formula; system; theory; remark; peak total electron-impact ionization cross section [Å²]
gaseous GaMe(OtBu); name: (tert-butoxo)(methyl)gallium; binary-encounter-Bethe (BEB) theory on G0W0 levels//ωB97X-D3(BJ); this method missed its lab check; 20.2